Simulation summary

unmodified aluminum (111), ordered monolayer of the alcohol C18H38O (R-OH → RO* + ½ H2, R = octadecyl), 4.84 × 10¹⁴ molecules/cm², 1 per cell / r²SCAN+rVV10 on rev-vdW-DF2 geometries (remark: not checked against measurements) / bare-surface work function Φ0: 4.21 eV
unmodified copper (110), ordered monolayer of the amine C6H7N (R-NH2 → RNH2*, R = phenyl), 4.46 × 10¹⁴ molecules/cm², 2 per cell / r²SCAN+rVV10 on rev-vdW-DF2 geometries (remark: not checked against measurements) / bare-surface work function Φ0: 4.56 eV